DFT results

Compound; System; Method; Remark; Segregation energy from a substitutional site in bulk Rh (negative if bound) [eV]
S solute at the Σ5(310)[001] STGB in fcc Rh; solute swapped for a Rh atom 0.6 Å from the plane of the boundary, one per 0.91 nm² of boundary area; r2SCAN; this method missed its lab check; -1.43